Simulation summary

Task: estimate the PBEsol result for a (10-10)-oriented film of HfZr2C3 (approx. thickness: 11 Å, orientation: {211} (parent cubic basis), substitution: Ge for outermost C).
Answer: mean nearest-neighbor separation 2.282 angstrom, vertical height h between the lowest and highest atoms 12.87 angstrom and first-neighbor distance from a substitutional site to the film's host atoms 2.807 angstrom

Task: estimate the HISS result for an orthorhombic Ca2AlSi(010) slab (space group Amm2, #38) (19.9 Å thick layer).
Answer: calculated band-gap energy 0.00 eV

Task: estimate the PBEsol result for a hexagonal Y3IrNi2Al3(10-10) slab (space group P-62m, #189) (12.1 Å thick layer).
Answer: surface energy 1.62 J/m^2

Q: What does PET-MAD-S 1.6 (machine-learned potential) give for the (001) surface of Mo5Al3 (space group I4/mcm) (8.8 Å film)?
A: The surface energy is 2.56 J/m^2.

Q: What does vdW-DF-cx give for MgZnGa4Se6Te2 (space group C2) (remark: doubtful: it includes the strain energy of another functional's geometry)?
A: The E_form is -0.57 eV/atom.

Q: What does PET-MAD-S 1.6+D3(BJ) (machine-learned potential) give for a neutral Fr interstitial in cubic FrSnBr3 (space group Pm-3m, #221) (35-site supercell, all Δμ = 0 relative to the elemental phases)?
A: The E_form is -0.42 eV.

Q: What does r2SCAN give for a substitutional Cu impurity at the Pd site in tetragonal TiPd (space group P4/mmm, #123) (1/16 substitution)?
A: The substitutional energy is 1.00 eV.

Q: What does HSEsol give for cubic V4CoRu3 (space group Im-3m, #229)?
A: The magnetization M is 0.56 μB/atom.